Simulation summary

ordered In0.5Al0.5N (space group Pmc21, orthorhombic), Cd on the Al site (Cd_Al) by the study of a defect in HSE06 (with r2SCAN's lattice and size correction) => HSE06 donor charge transition level below the conduction band minimum 2.47 eV, defect acceptor charge transition level (CTL) relative to E_V from the HSE06 hybrid functional 0.61 eV, deepest defect level from the nearest band edge (HSE06) 0.61 eV
ScInTe3 (space group Cmc21, orthorhombic), W on the In site (W_In) by the study of a defect in HSE06 (with r2SCAN+rVV10's lattice and size correction) => HSE06 donor charge transition level below the conduction band minimum 0.53 eV, deepest defect level from the nearest band edge (HSE06) 0.53 eV
ZnGa2GeN4 (space group I-42m, tetragonal), vacancy on the N sublattice (V_N) by the study of a defect in HSE06 (with r2SCAN's lattice and size correction) => HSE06 donor charge transition level below the conduction band minimum 0.23 eV, deepest defect level from the nearest band edge (HSE06) 0.29 eV
antifluorite Mg2C, H interstitial defect (H_i) by the study of a defect in HSE06 (with r2SCAN's lattice and size correction) => HSE06 donor charge transition level below the conduction band minimum 0.04 eV, defect acceptor charge transition level (CTL) relative to E_V from the HSE06 hybrid functional 1.35 eV, deepest defect level from the nearest band edge (HSE06) 0.04 eV, HSE06 formation energy of H_i⁺ at the VBM (H2 gas reference) 0.00 eV
Cd2Ta2O7 (space group Fd-3m, cubic), Mo on the Ta site (Mo_Ta) by the study of a defect in HSE06 (with r2SCAN's lattice and size correction) => HSE06 donor charge transition level below the conduction band minimum 0.71 eV, defect acceptor charge transition level (CTL) relative to E_V from the HSE06 hybrid functional 3.35 eV, deepest defect level from the nearest band edge (HSE06) 0.71 eV
Zr7O11N2 (space group P1, triclinic), Sn on the Zr site (Sn_Zr) by the study of a defect in HSE06 (with r2SCAN's lattice and size correction) => HSE06 donor charge transition level below the conduction band minimum 2.75 eV, defect acceptor charge transition level (CTL) relative to E_V from the HSE06 hybrid functional 3.72 eV, deepest defect level from the nearest band edge (HSE06) 1.82 eV
beta-Ga2O3, As on the Ga site (As_Ga) by the study of a defect in HSE06 (with r2SCAN's lattice and size correction) => HSE06 donor charge transition level below the conduction band minimum 1.30 eV, deepest defect level from the nearest band edge (HSE06) 1.30 eV
MgBeTe2 (space group I-42d, tetragonal), Bi on the Mg site (Bi_Mg) by the study of a defect in HSE06 (with r2SCAN+rVV10's lattice and size correction) => HSE06 donor charge transition level below the conduction band minimum 1.18 eV, defect acceptor charge transition level (CTL) relative to E_V from the HSE06 hybrid functional 2.03 eV, deepest defect level from the nearest band edge (HSE06) 1.18 eV
ordered Cd0.875Zn0.125Te (space group F-43m, cubic), Ge on the Te site (Ge_Te) by the study of a defect in HSE06 (with r2SCAN+rVV10's lattice and size correction) => HSE06 donor charge transition level below the conduction band minimum 1.35 eV, defect acceptor charge transition level (CTL) relative to E_V from the HSE06 hybrid functional 0.75 eV, deepest defect level from the nearest band edge (HSE06) 0.75 eV
orthorhombic antiperovskite Sr3SiO, Cl on the O site (Cl_O) by a hydrogen-like model (on r2SCAN+rVV10's band mass) (remark: a hydrogen-like estimate) => HSE06 donor charge transition level below the conduction band minimum 0.00 eV, deepest defect level from the nearest band edge (HSE06) 0.00 eV
6H-SiC (space group P63mc), Nb on Si's site by the study of a defect in HSE06 (with r2SCAN's lattice and size correction) => HSE06 donor charge transition level below the conduction band minimum 0.76 eV, defect acceptor charge transition level (CTL) relative to E_V from the HSE06 hybrid functional 2.89 eV, deepest defect level from the nearest band edge (HSE06) 0.76 eV
α-La2WO6, Hf on the La site (Hf_La) by the study of a defect in HSE06 (with r2SCAN's lattice and size correction) => HSE06 donor charge transition level below the conduction band minimum 0.77 eV, deepest defect level from the nearest band edge (HSE06) 0.95 eV
Ba2Ti3O8 (space group C2/m, monoclinic), Sc on the Ba site (Sc_Ba) by the study of a defect in HSE06 (with r2SCAN's lattice and size correction) => HSE06 donor charge transition level below the conduction band minimum 0.72 eV, deepest defect level from the nearest band edge (HSE06) 0.72 eV
Bi4Sb2S9 (space group C2/c, monoclinic), Ti on the Sb site (Ti_Sb) by the study of a defect in HSE06 (with r2SCAN+rVV10's lattice and size correction) => HSE06 donor charge transition level below the conduction band minimum 0.96 eV, defect acceptor charge transition level (CTL) relative to E_V from the HSE06 hybrid functional 1.80 eV, deepest defect level from the nearest band edge (HSE06) 0.96 eV
Ba2Y2O5 (space group C2/m), Hf on Y's site by a hydrogen-like model (on r2SCAN's band mass) (remark: a hydrogen-like estimate) => HSE06 donor charge transition level below the conduction band minimum 0.04 eV, deepest defect level from the nearest band edge (HSE06) 0.04 eV
Cd2Ge2AsP3 (space group C2, monoclinic), Al interstitial defect (Al_i) by the study of a defect in HSE06 (with r2SCAN's lattice and size correction) => HSE06 donor charge transition level below the conduction band minimum 0.25 eV, defect acceptor charge transition level (CTL) relative to E_V from the HSE06 hybrid functional 1.26 eV, deepest defect level from the nearest band edge (HSE06) 0.63 eV
Zr5Ti7O24 (space group Pc, monoclinic), Mo on the Zr site (Mo_Zr) by the study of a defect in HSE06 (in r2SCAN's lattice) => HSE06 donor charge transition level below the conduction band minimum 1.56 eV, defect acceptor charge transition level (CTL) relative to E_V from the HSE06 hybrid functional 3.79 eV, deepest defect level from the nearest band edge (HSE06) 1.95 eV
ordered GeSe0.25S0.75 (space group P-1, triclinic), Al on the Ge site (Al_Ge) by the study of a defect in HSE06 (with r2SCAN+rVV10's lattice and size correction) => HSE06 donor charge transition level below the conduction band minimum 0.79 eV, defect acceptor charge transition level (CTL) relative to E_V from the HSE06 hybrid functional 0.85 eV, deepest defect level from the nearest band edge (HSE06) 0.79 eV
wurtzite GaN (space group P63mc), Cu on Ga's site by the study of a defect in HSE06 (with r2SCAN's lattice and size correction) => HSE06 donor charge transition level below the conduction band minimum 2.80 eV, defect acceptor charge transition level (CTL) relative to E_V from the HSE06 hybrid functional 1.11 eV, deepest defect level from the nearest band edge (HSE06) 1.11 eV
ferroelectric orthorhombic HfO2, Br on the O site (Br_O) by the study of a defect in HSE06 (with r2SCAN's lattice and size correction) => HSE06 donor charge transition level below the conduction band minimum 0.87 eV, defect acceptor charge transition level (CTL) relative to E_V from the HSE06 hybrid functional 5.21 eV, deepest defect level from the nearest band edge (HSE06) 0.87 eV
Cu2CdSiSe4 (space group Pmn21), interstitial F by the study of a defect in HSE06 (with r2SCAN's lattice and size correction) => HSE06 donor charge transition level below the conduction band minimum 1.38 eV, defect acceptor charge transition level (CTL) relative to E_V from the HSE06 hybrid functional 0.24 eV, deepest defect level from the nearest band edge (HSE06) 0.24 eV
Mg6Se5S (space group C2/m, monoclinic), vanadium on the Mg site by the study of a defect in HSE06 (with r2SCAN's lattice and size correction) => HSE06 donor charge transition level below the conduction band minimum 1.91 eV, deepest defect level from the nearest band edge (HSE06) 0.87 eV
Ca3Ti2O7 (space group Cmc21, orthorhombic), As on the Ti site (As_Ti) by the study of a defect in HSE06 (in r2SCAN's lattice) => HSE06 donor charge transition level below the conduction band minimum 0.32 eV, defect acceptor charge transition level (CTL) relative to E_V from the HSE06 hybrid functional 3.76 eV, deepest defect level from the nearest band edge (HSE06) 0.32 eV
Hg3SeS2 (space group Cc, monoclinic), H interstitial defect (H_i) by a hydrogen-like model (on r2SCAN+rVV10's band mass) (remark: a hydrogen-like estimate) => HSE06 donor charge transition level below the conduction band minimum 0.00 eV, deepest defect level from the nearest band edge (HSE06) 0.00 eV
ordered Sn0.75Ge0.25O2 (space group Immm, orthorhombic), Cl on the O site (Cl_O) by a hydrogen-like model (on r2SCAN's band mass) (remark: a hydrogen-like estimate) => HSE06 donor charge transition level below the conduction band minimum 0.02 eV, deepest defect level from the nearest band edge (HSE06) 0.02 eV
InSbSe3 (space group Pnma, orthorhombic), Zr on the Sb site (Zr_Sb) by the study of a defect in HSE06 (with r2SCAN's lattice and size correction) => HSE06 donor charge transition level below the conduction band minimum 0.02 eV, deepest defect level from the nearest band edge (HSE06) 0.02 eV
monazite-type NdAsO4, Bi on the As site (Bi_As) by the study of a defect in HSE06 (with r2SCAN's lattice and size correction) (remark: 4f levels left out) => HSE06 donor charge transition level below the conduction band minimum 5.10 eV, defect acceptor charge transition level (CTL) relative to E_V from the HSE06 hybrid functional 3.16 eV, deepest defect level from the nearest band edge (HSE06) 3.14 eV
ordered Mg0.125Cd0.875O (space group P3m1, trigonal), Sb on the Mg site (Sb_Mg) by a hydrogen-like model (on r2SCAN's band mass) (remark: a hydrogen-like estimate) => HSE06 donor charge transition level below the conduction band minimum 0.02 eV
CdGa4P4S (space group R3m, rhombohedral), As on the Cd site (As_Cd) by the study of a defect in HSE06 (with r2SCAN's lattice and size correction) => HSE06 donor charge transition level below the conduction band minimum 1.36 eV, defect acceptor charge transition level (CTL) relative to E_V from the HSE06 hybrid functional 1.47 eV, deepest defect level from the nearest band edge (HSE06) 0.97 eV
Ba4Bi2O (space group I4mm, tetragonal), Se on the Bi site (Se_Bi) by a hydrogen-like model (on r2SCAN+rVV10's band mass) (remark: a hydrogen-like estimate) => HSE06 donor charge transition level below the conduction band minimum 0.01 eV, deepest defect level from the nearest band edge (HSE06) 0.01 eV
V2O5 (space group Pnma, orthorhombic), F on the O site (F_O) by the study of a defect in HSE06 (with r2SCAN+rVV10's lattice and size correction) => HSE06 donor charge transition level below the conduction band minimum 1.37 eV, deepest defect level from the nearest band edge (HSE06) 1.37 eV
Lu3TaO7 (space group C2221, orthorhombic), W on the Lu site (W_Lu) by the study of a defect in HSE06 (with r2SCAN's lattice and size correction) => HSE06 donor charge transition level below the conduction band minimum 1.45 eV, defect acceptor charge transition level (CTL) relative to E_V from the HSE06 hybrid functional 3.67 eV, deepest defect level from the nearest band edge (HSE06) 2.37 eV